First-principles data

PBEsol + Boltzmann transport with a constant mean free path gives LiHg3 in P63/mmc (crystal structure from r2SCAN) (remark: the same calculation in r2SCAN missed its lab check) a low-field ordinary Hall constant at 295 K for a field applied along the a direction (positive if hole-like) of -1.26 ×10⁻¹⁰ m³/C, a low-field ordinary Hall coeff. (295 K, B ∥ c, n-type negative) of -0.391 ×10⁻¹⁰ m³/C and an orientationally averaged weak-field ordinary Hall coefficient at 295 K of -0.973 ×10⁻¹⁰ m³/C.
PBEsol + Boltzmann transport with a constant relaxation time gives CaSn3 in Pm-3m (crystal structure from r2SCAN) (remark: the same calculation in r2SCAN missed its lab check on Hall coefficients for a constant mean free path; the lattice has imaginary phonons at 295 K in one or more functionals) an ordinary RH at 295 K (low-field limit, negative if electron-like) of 3.33 ×10⁻¹⁰ m³/C.
PBEsol + Boltzmann transport with a constant relaxation time predicts that NbRh in P4/mmm (crystal structure from r2SCAN) (remark: the same calculation in r2SCAN missed its lab check on Hall coefficients for a constant mean free path; the lattice has imaginary phonons at 295 K in one or more functionals) has a low-field ordinary Hall constant at 295 K for a field applied along the a direction (positive if hole-like) of 1.42 ×10⁻¹⁰ m³/C, a low-field ordinary Hall coeff. (295 K, B ∥ c, n-type negative) of 0.954 ×10⁻¹⁰ m³/C and an orientationally averaged weak-field ordinary Hall coefficient at 295 K of 1.27 ×10⁻¹⁰ m³/C.
r2SCAN with spin–orbit coupling + Boltzmann transport with a constant relaxation time gives YPd3S4 in Pm-3n (crystal structure from r2SCAN) (remark: the same calculation in r2SCAN missed its lab check on Hall coefficients for a constant mean free path; the mean Hall coefficient's sign depends on the scattering that is assumed) an ordinary RH at 295 K (low-field limit, negative if electron-like) of -5.17 ×10⁻¹⁰ m³/C.
LAK + Boltzmann transport with a constant relaxation time gives Zr2Ni2Sn in P42/mnm (crystal structure from r2SCAN) (remark: the same calculation in r2SCAN missed its lab check on Hall coefficients for a constant mean free path; the mean Hall coefficient's sign depends on the scattering that is assumed) a low-field ordinary Hall constant at 295 K for a field applied along the a direction (positive if hole-like) of 2.10 ×10⁻¹⁰ m³/C, a low-field ordinary Hall coeff. (295 K, B ∥ c, n-type negative) of 1.14 ×10⁻¹⁰ m³/C and an orientationally averaged weak-field ordinary Hall coefficient at 295 K of 1.78 ×10⁻¹⁰ m³/C.
r2SCAN + Boltzmann transport with a constant mean free path gives BaCu8P4 in I4/m (r2SCAN structure) (remark: this method missed its lab check; so anisotropic that a polycrystal's value can lie far from the mean) a low-field ordinary Hall constant at 295 K for a field applied along the a direction (positive if hole-like) of 4.12 ×10⁻¹⁰ m³/C, a low-field ordinary Hall coeff. (295 K, B ∥ c, n-type negative) of 2.64 ×10⁻¹⁰ m³/C and an orientationally averaged weak-field ordinary Hall coefficient at 295 K of 3.62 ×10⁻¹⁰ m³/C.
LAK + Boltzmann transport with a constant relaxation time gives Rh2Ge in Pnma (structure optimized with r2SCAN, axes chosen so that c > a > b) (remark: the same calculation in r2SCAN missed its lab check on Hall coefficients for a constant mean free path) a low-field ordinary Hall constant at 295 K for a field applied along the a direction (positive if hole-like) of 2.12 ×10⁻¹⁰ m³/C, an ordinary Hall coefficient R0 at 295 K in a weak field parallel to b (negative for electron-like carriers) of -1.40 ×10⁻¹⁰ m³/C, a low-field ordinary Hall coeff. (295 K, B ∥ c, n-type negative) of -4.80 ×10⁻¹⁰ m³/C and an orientationally averaged weak-field ordinary Hall coefficient at 295 K of -1.36 ×10⁻¹⁰ m³/C.
HSE06 + Boltzmann transport with a constant relaxation time predicts that half-Heusler MgNiBi (crystal structure from r2SCAN) (remark: the same calculation in r2SCAN missed its lab check on Hall coefficients for a constant mean free path) has an ordinary RH at 295 K (low-field limit, negative if electron-like) of 1.88 ×10⁻¹⁰ m³/C.
LAK + Boltzmann transport with a constant relaxation time predicts that YNiGe2 in Cmcm (r2SCAN structure, axes a < c < b) (remark: the same calculation in r2SCAN missed its lab check on Hall coefficients for a constant mean free path; a component's sign depends on the scattering that is assumed) has a low-field ordinary Hall constant at 295 K for a field applied along the a direction (positive if hole-like) of 4.58 ×10⁻¹⁰ m³/C, an ordinary Hall coefficient R0 at 295 K in a weak field parallel to b (negative for electron-like carriers) of 0.327 ×10⁻¹⁰ m³/C, a low-field ordinary Hall coeff. (295 K, B ∥ c, n-type negative) of 1.20 ×10⁻¹⁰ m³/C and an orientationally averaged weak-field ordinary Hall coefficient at 295 K of 2.04 ×10⁻¹⁰ m³/C.
PBEsol + Boltzmann transport with a constant relaxation time gives LuCoC2 in Amm2 (structure optimized with r2SCAN, axes chosen so that c > b > a) (remark: the same calculation in r2SCAN missed its lab check on Hall coefficients for a constant mean free path; a component's sign depends on the scattering that is assumed; so anisotropic that a polycrystal's value can lie far from the mean) a low-field ordinary Hall constant at 295 K for a field applied along the a direction (positive if hole-like) of 6.15 ×10⁻¹⁰ m³/C, an ordinary Hall coefficient R0 at 295 K in a weak field parallel to b (negative for electron-like carriers) of -0.228 ×10⁻¹⁰ m³/C, a low-field ordinary Hall coeff. (295 K, B ∥ c, n-type negative) of -4.38 ×10⁻¹⁰ m³/C and an orientationally averaged weak-field ordinary Hall coefficient at 295 K of 0.512 ×10⁻¹⁰ m³/C.
PBEsol + Boltzmann transport with a constant relaxation time gives Heusler Ni2TaGa (crystal structure from r2SCAN) (remark: the same calculation in r2SCAN missed its lab check on Hall coefficients for a constant mean free path; the lattice has imaginary phonons at 295 K in one or more functionals) an ordinary RH at 295 K (low-field limit, negative if electron-like) of 1.64 ×10⁻¹⁰ m³/C.
LAK + Boltzmann transport with a constant mean free path predicts that hcp cadmium (crystal structure from r2SCAN) (remark: the same calculation in r2SCAN missed its lab check; the mean Hall coefficient's sign depends on the scattering that is assumed) has a low-field ordinary Hall constant at 295 K for a field applied along the a direction (positive if hole-like) of -0.154 ×10⁻¹⁰ m³/C, a low-field ordinary Hall coeff. (295 K, B ∥ c, n-type negative) of 4.79 ×10⁻¹⁰ m³/C and an orientationally averaged weak-field ordinary Hall coefficient at 295 K of 1.50 ×10⁻¹⁰ m³/C.
r2SCAN + Boltzmann transport with a constant mean free path gives HfOsSi in Ima2 (r2SCAN structure, axes c < a < b) (remark: this method missed its lab check; so anisotropic that a polycrystal's value can lie far from the mean) a low-field ordinary Hall constant at 295 K for a field applied along the a direction (positive if hole-like) of 13.0 ×10⁻¹⁰ m³/C, an ordinary Hall coefficient R0 at 295 K in a weak field parallel to b (negative for electron-like carriers) of 6.07 ×10⁻¹⁰ m³/C, a low-field ordinary Hall coeff. (295 K, B ∥ c, n-type negative) of -3.06 ×10⁻¹⁰ m³/C and an orientationally averaged weak-field ordinary Hall coefficient at 295 K of 5.33 ×10⁻¹⁰ m³/C.
HSE06 + Boltzmann transport with a constant mean free path predicts that YAg2 in I4/mmm (crystal structure from r2SCAN) (remark: the same calculation in r2SCAN missed its lab check) has a low-field ordinary Hall constant at 295 K for a field applied along the a direction (positive if hole-like) of -2.96 ×10⁻¹⁰ m³/C, a low-field ordinary Hall coeff. (295 K, B ∥ c, n-type negative) of 3.42 ×10⁻¹⁰ m³/C and an orientationally averaged weak-field ordinary Hall coefficient at 295 K of -0.834 ×10⁻¹⁰ m³/C.
HSE06 + Boltzmann transport with a constant relaxation time predicts that BaPt2Cd4 in P42/mnm (r2SCAN structure) (remark: the same calculation in r2SCAN missed its lab check on Hall coefficients for a constant mean free path) has a low-field ordinary Hall constant at 295 K for a field applied along the a direction (positive if hole-like) of 1.67 ×10⁻¹⁰ m³/C, a low-field ordinary Hall coeff. (295 K, B ∥ c, n-type negative) of 4.04 ×10⁻¹⁰ m³/C and an orientationally averaged weak-field ordinary Hall coefficient at 295 K of 2.46 ×10⁻¹⁰ m³/C.
PBEsol + Boltzmann transport with a constant relaxation time gives HfBi2 in Pnnm (r2SCAN structure, axes c < a < b) (remark: the same calculation in r2SCAN missed its lab check on Hall coefficients for a constant mean free path; without dispersion, so weakly bound layers or chains may lie too far apart; the mean Hall coefficient's sign depends on the scattering that is assumed; so anisotropic that a polycrystal's value can lie far from the mean) a low-field ordinary Hall constant at 295 K for a field applied along the a direction (positive if hole-like) of 9.00 ×10⁻¹⁰ m³/C, an ordinary Hall coefficient R0 at 295 K in a weak field parallel to b (negative for electron-like carriers) of -6.59 ×10⁻¹⁰ m³/C, a low-field ordinary Hall coeff. (295 K, B ∥ c, n-type negative) of -10.9 ×10⁻¹⁰ m³/C and an orientationally averaged weak-field ordinary Hall coefficient at 295 K of -2.82 ×10⁻¹⁰ m³/C.
HSE06 + Boltzmann transport with a constant relaxation time gives Mg3Pt in P63/mmc (crystal structure from r2SCAN) (remark: the same calculation in r2SCAN missed its lab check on Hall coefficients for a constant mean free path; a component's sign depends on the scattering that is assumed) a low-field ordinary Hall constant at 295 K for a field applied along the a direction (positive if hole-like) of 0.659 ×10⁻¹⁰ m³/C, a low-field ordinary Hall coeff. (295 K, B ∥ c, n-type negative) of 2.16 ×10⁻¹⁰ m³/C and an orientationally averaged weak-field ordinary Hall coefficient at 295 K of 1.16 ×10⁻¹⁰ m³/C.
LAK + Boltzmann transport with a constant mean free path gives β-LuAlB4 (after r2SCAN structural relaxation, unit cell with c < a < b) (remark: the same calculation in r2SCAN missed its lab check; so anisotropic that a polycrystal's value can lie far from the mean) a low-field ordinary Hall constant at 295 K for a field applied along the a direction (positive if hole-like) of -4.95 ×10⁻¹⁰ m³/C, an ordinary Hall coefficient R0 at 295 K in a weak field parallel to b (negative for electron-like carriers) of 2.96 ×10⁻¹⁰ m³/C, a low-field ordinary Hall coeff. (295 K, B ∥ c, n-type negative) of -3.33 ×10⁻¹⁰ m³/C and an orientationally averaged weak-field ordinary Hall coefficient at 295 K of -1.77 ×10⁻¹⁰ m³/C.
PBEsol + Boltzmann transport with a constant mean free path predicts that NbPtSi in Pnma (r2SCAN structure, axes b < a < c) (remark: the same calculation in r2SCAN missed its lab check) has a low-field ordinary Hall constant at 295 K for a field applied along the a direction (positive if hole-like) of -2.49 ×10⁻¹⁰ m³/C, an ordinary Hall coefficient R0 at 295 K in a weak field parallel to b (negative for electron-like carriers) of -7.78 ×10⁻¹⁰ m³/C, a low-field ordinary Hall coeff. (295 K, B ∥ c, n-type negative) of -0.071 ×10⁻¹⁰ m³/C and an orientationally averaged weak-field ordinary Hall coefficient at 295 K of -3.45 ×10⁻¹⁰ m³/C.
PBEsol + Boltzmann transport with a constant mean free path gives BaGa4 in I4/mmm (r2SCAN structure) (remark: the same calculation in r2SCAN missed its lab check; the mean Hall coefficient's sign depends on the scattering that is assumed) a low-field ordinary Hall constant at 295 K for a field applied along the a direction (positive if hole-like) of -0.855 ×10⁻¹⁰ m³/C, a low-field ordinary Hall coeff. (295 K, B ∥ c, n-type negative) of -4.92 ×10⁻¹⁰ m³/C and an orientationally averaged weak-field ordinary Hall coefficient at 295 K of -2.21 ×10⁻¹⁰ m³/C.
RPBE + Boltzmann transport with electron-phonon scattering predicts that rhombohedral phosphorus (remark: the same calculation in r2SCAN missed its lab check on Hall coefficients for a constant mean free path; without dispersion, so weakly bound layers or chains may lie too far apart) has a low-field ordinary Hall constant at 295 K for a field applied along the a direction (positive if hole-like) of 27.6 ×10⁻¹⁰ m³/C, a low-field ordinary Hall coeff. (295 K, B ∥ c, n-type negative) of 12.1 ×10⁻¹⁰ m³/C, an orientationally averaged weak-field ordinary Hall coefficient at 295 K of 22.5 ×10⁻¹⁰ m³/C and a Hall mobility μH limited by electron-phonon scattering (T = 295 K, from orientationally averaged quantities) of 44 cm2/V·s.
HSE06 + Boltzmann transport with a constant relaxation time predicts that Zr2Ni3Si4 in Cmce (r2SCAN structure, axes a < c < b) (remark: the same calculation in r2SCAN missed its lab check on Hall coefficients for a constant mean free path; a component's sign depends on the scattering that is assumed; so anisotropic that a polycrystal's value can lie far from the mean) has a low-field ordinary Hall constant at 295 K for a field applied along the a direction (positive if hole-like) of 15.2 ×10⁻¹⁰ m³/C, an ordinary Hall coefficient R0 at 295 K in a weak field parallel to b (negative for electron-like carriers) of 2.65 ×10⁻¹⁰ m³/C, a low-field ordinary Hall coeff. (295 K, B ∥ c, n-type negative) of 1.31 ×10⁻¹⁰ m³/C and an orientationally averaged weak-field ordinary Hall coefficient at 295 K of 6.38 ×10⁻¹⁰ m³/C.
PBEsol + Boltzmann transport with a constant mean free path gives ZrCo2Si2 in I4/mmm (crystal structure from r2SCAN) (remark: the same calculation in r2SCAN missed its lab check) a low-field ordinary Hall constant at 295 K for a field applied along the a direction (positive if hole-like) of 0.507 ×10⁻¹⁰ m³/C, a low-field ordinary Hall coeff. (295 K, B ∥ c, n-type negative) of -0.414 ×10⁻¹⁰ m³/C and an orientationally averaged weak-field ordinary Hall coefficient at 295 K of 0.200 ×10⁻¹⁰ m³/C.
r2SCAN + Boltzmann transport with a constant relaxation time predicts that WC-type niobium nitride in P-6m2 (crystal structure from r2SCAN) (remark: this method missed its lab check on Hall coefficients for a constant mean free path) has a low-field ordinary Hall constant at 295 K for a field applied along the a direction (positive if hole-like) of 115 ×10⁻¹⁰ m³/C, a low-field ordinary Hall coeff. (295 K, B ∥ c, n-type negative) of 73.6 ×10⁻¹⁰ m³/C and an orientationally averaged weak-field ordinary Hall coefficient at 295 K of 101 ×10⁻¹⁰ m³/C.